- rhombohedral titanium molybdenum carbide (Ti2Mo2C3) [R-3m, no. 166]: AM05 density of states within about 0.4 eV of the Fermi energy 0.342 states/eV per atom
- monoclinic ordered PtNi3Ge1.5Si2.5 [Pm, no. 6], neutral B in an interstitial position (B_i), 32 atoms per supercell, pure elements as reference: PET-OMat-S (machine-learned potential) (remark: doubtful) energy of formation 1.6 eV
- orthorhombic Cu2InSn intermetallic [Pmmn, no. 59], (100)-oriented surface, 8.1 Å thick: HSE06 hybrid DFT calculated band-gap energy 0.0 eV
- tetragonal TiRhCu intermetallic [I4mm, no. 107], (110)-oriented surface, 8.9 Å thick: r2SCAN+SOC density of states within about 0.2 eV of the Fermi energy 0.790 states/eV per atom
- Ga6AlP5As2 [Cm], neutral P vacancy (site 5 of 5), 42-atom cell: r2SCAN+D3(BJ)-ATM calculated widest gap in the density of states around E_F 0.548 eV, calculated energy separation between the highest filled and lowest empty states 0.248 eV
- LiNbO3-type magnesium metastannate, (11-20)-oriented surface, 7.9 Å thick: r2SCAN meta-GGA E_vac − E_VBM 7.0 eV
- tetragonal dihafnium silicide [I4/mcm, no. 140], Zr on the Hf site (Zr_Hf), site fraction 1/16: HSE12s density of states within about 0.4 eV of the Fermi energy 0.324 states/eV per atom
- tetragonal CrCo4 intermetallic [I4/m, no. 87], (110)-oriented surface, 11.6 Å thick: DFT (PBEsol) (remark: doubtful) density of states within about 0.2 eV of the Fermi energy 1.581 states/eV per atom, spin polarization P close to the Fermi level -30.70 %, largest single-site spin moment (m_max) 1.569 Bohr magnetons